DFT results

free-standing HfO2 slab (parent phase: tetragonal P42/nmc, orientation: (110), cation layers: 3), 3.6 x 3.6 x 5.2 Å reference cell for hkl, uncovered surfaces by one-shot HSE06 on r2SCAN+rVV10 orbitals and geometries (remark: not checked against measurements) -> total energy of the corresponding bulk phase relative to the bulk m-phase (P21/c) 155.5 meV per cation
unsupported (011) nanosheet comprising 8 cationic layers of orthorhombic Pca21-ZrO2, polar c axis, coverage of 1 NH3 per 38 Å² on each face by one-shot HSE06 on r2SCAN+rVV10 orbitals and geometries (remark: not checked against measurements) -> total energy of the corresponding bulk phase relative to the bulk m-phase (P21/c) 62.4 meV per cation
unsupported (111) nanosheet comprising 2 cationic layers of orthorhombic Pca21-Hf0.5Zr0.5O2, polar axis along c, alternating Hf and Zr planes, clean surfaces by PBEsol on r2SCAN+rVV10 geometries (remark: not checked against measurements) -> total energy of the corresponding bulk phase relative to the bulk m-phase (P21/c) 55.2 meV per cation, vacuum level offset ΔE_vac (positive polar face minus negative polar face) -0.70 eV